Computed values

Q: What does RPBE//rev-vdW-DF2 give for the reaction CH3CH2CH2* → CH3CHCH2* + H* on Mo(111)?
A: The activation energy from the adsorbed reactant is 0.43 eV.

Q: What does optB88-vdW//rev-vdW-DF2 give for CH$_3$CCH_ads → CH$_3$CC_ads + H_ads on aluminum-terminated Al$_3$Ti(110) (remark: the same calculation in rev-vdW-DF2 missed its lab check)?
A: The activation energy from the adsorbed reactant is 0.96 eV and the transition-state energy relative to the gas-phase reactant is -1.07 eV.

Task: estimate the r2SCAN+rVV10//rev-vdW-DF2 result for CCCCC* → CCCC* + C* on Al/Rh-terminated RhAl(110) (remark: the same calculation in rev-vdW-DF2 missed its lab check).
Answer: activation energy from the adsorbed reactant 2.09 eV

Q: What does RPBE//rev-vdW-DF2 give for BC* dissociation into B* and C* on Rh(111)?
A: The activation energy from the adsorbed reactant is 0.87 eV.